Crystal, Symmetry, Case, Theory, ¹⁷O A-tensor eigenvalue of smallest magnitude [MHz], Principal component of A(¹⁷O) with the second-largest magnitude [MHz], ¹⁷O HFC principal value Aii (greatest in magnitude) [MHz], A_iso^core(¹⁷O) [MHz]
monoclinic HfO2, P21/c, "Ti on Hf's site next to interstitial Li, charge -1, spin 1, about C1 symmetry, nucleus: O with 2 Hf at 2.00 to 2.08 Å, 1 Li at 2.07 Å and 1 Ti at 2.19 Å, 2.19 Å from the atom with the most spin", HSE06, 0.90, 2.71, 3.47, 0.24